Computed values

With r2SCAN+rVV10, we obtain for an unsupported 6-cation-layer ZrO2 (101) slab cleaved from the tetragonal P42/nmc phase (Miller indices referred to the 3.6 × 3.6 × 5.2 Å cell, unpassivated, 1 Y_Zr + 1 H_i per 45 Å² surface cell, dopants in the outermost cation layer) (remark: not checked against measurements) an ECN_av(Y) of 6.5, an average nearest-neighbor bond length of Y of 2.306 angstrom, an average Bader charge on the yttrium atoms of 2.27 e, a shortest yttrium–hydrogen distance of 3.19 angstrom and a mean change of the bond vectors well away from the dopants of 0.01 angstrom.